First-principles data

Calculations on the Langmuir–Hinshelwood step CH3OH* + Cl* → CH3O* + HCl* on the (0001) surface of Ru precovered with 5.9 Cl per nm² (1.02 nm² cell) with rev-vdW-DF2 (remark: the saddle has no imaginary mode on a rigid slab; the barrier may be too low, as DFT didn't follow the whole path; DFT didn't follow the whole path; the saddle is mainly another motion than the bond's breaking) yield a d(O–H) at the transition state for the bond being cleaved of 1.06 Å, a length of the forming H-Cl bond in the transition state of 1.76 Å, a q_Bader(ads) at the TS of -0.54 e and a ΔZPE‡ (forward) of -0.07 eV.